First-principles data

α-cristobalite SiO2(101) with 4.9 single silanols per nm², reaction O-Fe(acac)2* + H2O → O-Fe(OH)(acac)* + Hacac (co-reactant's ligand exchange; following O-H* + Fe(acac)3 → O-Fe(acac)2* + Hacac; the grafted Fe is bonded to one O of the surface), 1.63 nm² cell by RPBE//r²SCAN+rVV10 (remark: not checked against measurements) → E_ads before reaction (negative = bound) -0.35 eV, E(separated products) − E(separated reactants) -0.02 eV, reaction energy ΔE, separated reactants → adsorbed products (before desorption) 0.20 eV, product desorption energy -0.21 eV
TiN (titanium nitride) [#225], B step (close-packed, with a triangular microfacet) on the Ti-ended (111) surface, unreconstructed monolayer-high step on vicinal (553) with 11.2 Å wide terraces, second most favorable edge termination in PBEsol at the midpoint of the chemical potential range, 2-fold Ti as its least coordinated atom, N-deficient by 0.33 atoms per step repeat compared with bulk plus terraces by LDA on rescaled PBEsol geometries (remark: such dipoles came out smaller than the few measured ones) → step dipole moment per repeat unit (positive when it reduces the work function) 0.490 D